First-principles data

1. initially bare Al(111), then modified (added F: 14.5 per nm²), recoil ejection of AlF from the surface, kick along the outward normal to the group AlF as a whole, which has 1 Al-Al and 4 Al-F bonds to the surface and whose Al lies 1.46 Å below the highest atom, 0.83 nm² cell at 0 K, one trajectory after a recoil of 8.315 eV, the departing fragment being the kicked atoms with any ligands that hung on them, less any that have broken away: r2SCAN molecular dynamics force pulling the departing fragment back (at 9 fs) 5.29 eV/Å, force pulling the departing fragment back (at 20.97 fs) 5.16 eV/Å, force pulling the departing fragment back (at 34.83 fs) 2.20 eV/Å, force pulling the departing fragment back (at 55.68 fs) 1.09 eV/Å, force pulling the departing fragment back (at 79.76 fs) 0.58 eV/Å, force pulling the departing fragment back (at 105.59 fs) -0.07 eV/Å
2. initially bare amorphous InGaZnO<sub>4</sub>, then with 7.7 HCl per nm² added, recoil ejection of GaCl from the surface, kick along the outward normal to the group GaCl as a whole with ligands that it shared with its neighbours, which has 3 Ga-O, 1 Ga-Cl and 1 Cl-Zn bonds to the surface and whose Ga lies 4.11 Å below the highest atom, 1.16 nm² cell at 0 K, one trajectory after a recoil of 12.54 eV, the departing fragment being the kicked atoms with any ligands that hung on them, less any that have broken away: r2SCAN molecular dynamics (remark: may be off, as the trajectory didn't conserve energy well; a learned potential made the glass) force pulling the departing fragment back (at 111.8 fs) 0.39 eV/Å, force pulling the departing fragment back (at 137.9 fs) 2.14 eV/Å, force pulling the departing fragment back (at 172.87 fs) -0.09 eV/Å, force pulling the departing fragment back (at 219.51 fs) -0.83 eV/Å, force pulling the departing fragment back (at 272.73 fs) -1.14 eV/Å, force pulling the departing fragment back (at 328.76 fs) -3.21 eV/Å